Ta3NbW2Ag2 (Pmm2), at 6 GPa / HSE06 / density of electronic states g(E) within roughly 0.2 eV on either side of the Fermi level 0.681 states/eV per atom
LuFeGa5 (P4/mmm) / HSE03 / density of electronic states g(E) within roughly 0.2 eV on either side of the Fermi level 0.313 states/eV per atom
trigonal Mo$_{4}$V$_{5}$ (P-3m1, no. 164) / r²SCAN / density of electronic states g(E) within roughly 0.2 eV on either side of the Fermi level 0.868 states/eV per atom
tetragonal NiPt$_{4}$CrP (P4/mmm, no. 123) / PBEsol / density of electronic states g(E) within roughly 0.2 eV on either side of the Fermi level 0.880 states/eV per atom / spin polarization around the Fermi energy 84.95 % / largest single-site spin moment (m$_{max}$) 2.734 μ_B
hexagonal MoN (P6$_{3}$/mmc, no. 194), ε = +2.4% along [1-100], all other strain components zero / HSE06 / density of electronic states g(E) within roughly 0.2 eV on either side of the Fermi level 0.290 states/eV per atom / strain energy per atom 11.78 meV atom⁻¹ / longitudinal stress in uniaxial tension (+) or compression (−) 15.62 GPa
tetragonal Al$_{4}$Pd$_{5}$La (P4/mmm, no. 123) / r²SCAN / density of electronic states g(E) within roughly 0.2 eV on either side of the Fermi level 0.335 states/eV per atom / G$_{VRH}$ 51.26 GPa / VRH Young's modulus 137.0 GPa / stiffness matrix element C11 168.6 GPa / stiffness matrix element C12 128.7 GPa / stiffness matrix element C13 106.1 GPa
hexagonal GaAlFeTa$_{6}$ (P-6, no. 174) / BEEF-vdW / density of electronic states g(E) within roughly 0.2 eV on either side of the Fermi level 0.602 states/eV per atom
Pd3Se4 (C2/m) / GAM / density of electronic states g(E) within roughly 0.2 eV on either side of the Fermi level 0.484 states/eV per atom
trigonal ordered Sr$_{0.25}$Ca$_{0.75}$Ag (P3m1, no. 156), with the lattice vectors of SrCa$_{3}$Cu$_{4}$ / BLYP / density of electronic states g(E) within roughly 0.2 eV on either side of the Fermi level 0.658 states/eV per atom
tetragonal SnInMgP (P4mm, no. 99) / BLYP / density of electronic states g(E) within roughly 0.2 eV on either side of the Fermi level 0.361 states/eV per atom / average v$_{F}$ 6.033 10⁵ m/s
Sn5Pb4Si (Cm) / TPSS / density of electronic states g(E) within roughly 0.2 eV on either side of the Fermi level 0.156 states/eV per atom
orthorhombic NbSTe (Imma, no. 74) / PBEsol / density of electronic states g(E) within roughly 0.2 eV on either side of the Fermi level 0.519 states/eV per atom
VTaCS2 (P3m1) / LDA / density of electronic states g(E) within roughly 0.2 eV on either side of the Fermi level 0.281 states/eV per atom
orthorhombic Pt$_{4}$Rh$_{3}$ (Immm, no. 71) / optB88-vdW / density of electronic states g(E) within roughly 0.2 eV on either side of the Fermi level 1.822 states/eV per atom
cubic CdO (Fm-3m, no. 225), (110) plane strained biaxially by +2%, remaining dimensions unchanged / PBEsol / density of electronic states g(E) within roughly 0.2 eV on either side of the Fermi level 0.260 states/eV per atom / average v$_{F}$ 2.217 10⁵ m/s / strain energy per atom 9.450 meV atom⁻¹ / mean in-plane normal stress in the tension-positive convention 5.812 GPa
tetragonal GaCu$_{2}$AgTe$_{4}$ (I-42m, no. 121) / r2SCAN+D4 / density of electronic states g(E) within roughly 0.2 eV on either side of the Fermi level 0.606 states/eV per atom